Calculated properties

gaseous MoCp2Br2, name: dibromobis(cyclopentadienyl)molybdenum by G0W0@ωB97X-D3(BJ)//ωB97X-D3(BJ) (remark: not checked against measurements) -> binding energy of occupied level 1 (counted from the highest, with levels of like energy grouped) 6.9 eV, binding energy of occupied level 2 (counted from the highest, with levels of like energy grouped) 8.2 eV, binding energy of occupied level 3 (counted from the highest, with levels of like energy grouped) 8.4 eV, binding energy of occupied level 4 (counted from the highest, with levels of like energy grouped) 8.6 eV, binding energy of occupied level 5 (counted from the highest, with levels of like energy grouped) 9.7 eV, binding energy of occupied level 6 (counted from the highest, with levels of like energy grouped) 10.0 eV
gaseous RhCp(N2), name: (cyclopentadienyl)(dinitrogen)rhodium by G0W0@ωB97X-D3(BJ)//ωB97X-D3(BJ) (remark: not checked against measurements; a ground state's spin is unsure) -> binding energy of occupied level 1 (counted from the highest, with levels of like energy grouped) 6.7 eV, binding energy of occupied level 2 (counted from the highest, with levels of like energy grouped) 7.0 eV, binding energy of occupied level 3 (counted from the highest, with levels of like energy grouped) 7.7 eV, binding energy of occupied level 4 (counted from the highest, with levels of like energy grouped) 8.3 eV, binding energy of occupied level 5 (counted from the highest, with levels of like energy grouped) 8.6 eV, binding energy of occupied level 6 (counted from the highest, with levels of like energy grouped) 8.9 eV
gaseous TaCl5(NCMe), name: (acetonitrile)pentachlorotantalum by G0W0@ωB97X-D3(BJ)//ωB97X-D3(BJ) (remark: not checked against measurements) -> binding energy of occupied level 1 (counted from the highest, with levels of like energy grouped) 10.3 eV, binding energy of occupied level 2 (counted from the highest, with levels of like energy grouped) 11.0 eV, binding energy of occupied level 3 (counted from the highest, with levels of like energy grouped) 11.4 eV, binding energy of occupied level 4 (counted from the highest, with levels of like energy grouped) 12.3 eV, binding energy of occupied level 5 (counted from the highest, with levels of like energy grouped) 12.8 eV, binding energy of occupied level 6 (counted from the highest, with levels of like energy grouped) 13.1 eV
gaseous GeH(SiH3), name: hydrido(silyl)germanium by G0W0@ωB97X-D3(BJ)//ωB97X-D3(BJ) -> binding energy of occupied level 1 (counted from the highest, with levels of like energy grouped) 8.8 eV, binding energy of occupied level 2 (counted from the highest, with levels of like energy grouped) 10.7 eV, binding energy of occupied level 3 (counted from the highest, with levels of like energy grouped) 12.5 eV, binding energy of occupied level 4 (counted from the highest, with levels of like energy grouped) 16.2 eV, binding energy of occupied level 5 (counted from the highest, with levels of like energy grouped) 18.3 eV
gaseous Me2NNH2, name: 1,1-dimethylhydrazine by G0W0@ωB97X-D3(BJ)//ωB97X-D3(BJ) -> binding energy of occupied level 1 (counted from the highest, with levels of like energy grouped) 9.0 eV, binding energy of occupied level 2 (counted from the highest, with levels of like energy grouped) 10.1 eV, binding energy of occupied level 3 (counted from the highest, with levels of like energy grouped) 13.3 eV, binding energy of occupied level 4 (counted from the highest, with levels of like energy grouped) 13.7 eV, binding energy of occupied level 5 (counted from the highest, with levels of like energy grouped) 14.2 eV, binding energy of occupied level 6 (counted from the highest, with levels of like energy grouped) 15.1 eV
gaseous SiF2(OiPr), name: difluoro(isopropoxo)silicon by G0W0@ωB97X-D3(BJ)//ωB97X-D3(BJ) (remark: not checked against measurements) -> binding energy of occupied level 1 (counted from the highest, with levels of like energy grouped) 9.5 eV, binding energy of occupied level 2 (counted from the highest, with levels of like energy grouped) 11.7 eV, binding energy of occupied level 3 (counted from the highest, with levels of like energy grouped) 12.1 eV, binding energy of occupied level 4 (counted from the highest, with levels of like energy grouped) 12.3 eV, binding energy of occupied level 5 (counted from the highest, with levels of like energy grouped) 13.4 eV, binding energy of occupied level 6 (counted from the highest, with levels of like energy grouped) 13.9 eV
gaseous TaF2(NH2), name: amidodifluorotantalum by G0W0@ωB97X-D3(BJ)//ωB97X-D3(BJ) (remark: not checked against measurements) -> binding energy of occupied level 1 (counted from the highest, with levels of like energy grouped) 6.9 eV, binding energy of occupied level 2 (counted from the highest, with levels of like energy grouped) 11.3 eV, binding energy of occupied level 3 (counted from the highest, with levels of like energy grouped) 14.6 eV, binding energy of occupied level 4 (counted from the highest, with levels of like energy grouped) 15.4 eV, binding energy of occupied level 5 (counted from the highest, with levels of like energy grouped) 15.7 eV, binding energy of occupied level 6 (counted from the highest, with levels of like energy grouped) 16.0 eV
gaseous LaH(vinyl)2, name: hydridodivinyllanthanum by G0W0@ωB97X-D3(BJ)//ωB97X-D3(BJ) (remark: not checked against measurements) -> binding energy of occupied level 1 (counted from the highest, with levels of like energy grouped) 8.4 eV, binding energy of occupied level 2 (counted from the highest, with levels of like energy grouped) 8.9 eV, binding energy of occupied level 3 (counted from the highest, with levels of like energy grouped) 10.2 eV, binding energy of occupied level 4 (counted from the highest, with levels of like energy grouped) 13.5 eV, binding energy of occupied level 5 (counted from the highest, with levels of like energy grouped) 15.3 eV, binding energy of occupied level 6 (counted from the highest, with levels of like energy grouped) 18.4 eV
gaseous Mn(allyl), name: (allyl)manganese by G0W0@ωB97X-D3(BJ)//ωB97X-D3(BJ) (remark: not checked against measurements) -> binding energy of occupied level 1 (counted from the highest, with levels of like energy grouped) 7.0 eV, binding energy of occupied level 2 (counted from the highest, with levels of like energy grouped) 7.5 eV, binding energy of occupied level 3 (counted from the highest, with levels of like energy grouped) 8.0 eV, binding energy of occupied level 4 (counted from the highest, with levels of like energy grouped) 11.7 eV, binding energy of occupied level 5 (counted from the highest, with levels of like energy grouped) 11.7 eV, binding energy of occupied level 6 (counted from the highest, with levels of like energy grouped) 12.2 eV
gaseous Nb(NtBu)H2, name: (tert-butylimido)dihydridoniobium by G0W0@ωB97X-D3(BJ)//ωB97X-D3(BJ) (remark: not checked against measurements) -> binding energy of occupied level 1 (counted from the highest, with levels of like energy grouped) 7.3 eV, binding energy of occupied level 2 (counted from the highest, with levels of like energy grouped) 9.6 eV, binding energy of occupied level 3 (counted from the highest, with levels of like energy grouped) 9.7 eV, binding energy of occupied level 4 (counted from the highest, with levels of like energy grouped) 10.2 eV, binding energy of occupied level 5 (counted from the highest, with levels of like energy grouped) 10.7 eV, binding energy of occupied level 6 (counted from the highest, with levels of like energy grouped) 12.3 eV
gaseous CHFCl2, name: dichlorofluoromethane by G0W0@ωB97X-D3(BJ)//ωB97X-D3(BJ) -> binding energy of occupied level 1 (counted from the highest, with levels of like energy grouped) 12.0 eV, binding energy of occupied level 2 (counted from the highest, with levels of like energy grouped) 12.4 eV, binding energy of occupied level 3 (counted from the highest, with levels of like energy grouped) 13.1 eV, binding energy of occupied level 4 (counted from the highest, with levels of like energy grouped) 14.6 eV, binding energy of occupied level 5 (counted from the highest, with levels of like energy grouped) 15.0 eV, binding energy of occupied level 6 (counted from the highest, with levels of like energy grouped) 17.9 eV
gaseous NiF3, name: nickel trifluoride by G0W0@ωB97X-D3(BJ)//ωB97X-D3(BJ) (remark: not checked against measurements) -> binding energy of occupied level 1 (counted from the highest, with levels of like energy grouped) 14.2 eV, binding energy of occupied level 2 (counted from the highest, with levels of like energy grouped) 14.3 eV, binding energy of occupied level 3 (counted from the highest, with levels of like energy grouped) 14.3 eV, binding energy of occupied level 4 (counted from the highest, with levels of like energy grouped) 14.9 eV, binding energy of occupied level 5 (counted from the highest, with levels of like energy grouped) 15.2 eV, binding energy of occupied level 6 (counted from the highest, with levels of like energy grouped) 15.4 eV
gaseous PbMe2, name: dimethyllead by G0W0@ωB97X-D3(BJ)//ωB97X-D3(BJ) -> binding energy of occupied level 1 (counted from the highest, with levels of like energy grouped) 8.1 eV
gaseous NiCl2, name: nickel dichloride by G0W0@ωB97X-D3(BJ)//ωB97X-D3(BJ) (remark: not checked against measurements) -> binding energy of occupied level 1 (counted from the highest, with levels of like energy grouped) 11.8 eV, binding energy of occupied level 2 (counted from the highest, with levels of like energy grouped) 12.1 eV, binding energy of occupied level 3 (counted from the highest, with levels of like energy grouped) 12.1 eV, binding energy of occupied level 4 (counted from the highest, with levels of like energy grouped) 12.1 eV, binding energy of occupied level 5 (counted from the highest, with levels of like energy grouped) 12.5 eV, binding energy of occupied level 6 (counted from the highest, with levels of like energy grouped) 12.8 eV
gaseous Ni(CO)(PF3), name: carbonyl(trifluorophosphine)nickel by G0W0@ωB97X-D3(BJ)//ωB97X-D3(BJ) (remark: not checked against measurements) -> binding energy of occupied level 1 (counted from the highest, with levels of like energy grouped) 7.9 eV, binding energy of occupied level 2 (counted from the highest, with levels of like energy grouped) 8.0 eV, binding energy of occupied level 3 (counted from the highest, with levels of like energy grouped) 8.2 eV, binding energy of occupied level 4 (counted from the highest, with levels of like energy grouped) 8.2 eV, binding energy of occupied level 5 (counted from the highest, with levels of like energy grouped) 8.5 eV, binding energy of occupied level 6 (counted from the highest, with levels of like energy grouped) 13.1 eV
gaseous HfCl3(OSiMe3), name: trichloro(trimethylsiloxo)hafnium by G0W0@ωB97X-D3(BJ)//ωB97X-D3(BJ) (remark: not checked against measurements) -> binding energy of occupied level 1 (counted from the highest, with levels of like energy grouped) 11.1 eV, binding energy of occupied level 2 (counted from the highest, with levels of like energy grouped) 11.7 eV, binding energy of occupied level 3 (counted from the highest, with levels of like energy grouped) 12.0 eV, binding energy of occupied level 4 (counted from the highest, with levels of like energy grouped) 12.4 eV, binding energy of occupied level 5 (counted from the highest, with levels of like energy grouped) 13.0 eV, binding energy of occupied level 6 (counted from the highest, with levels of like energy grouped) 13.4 eV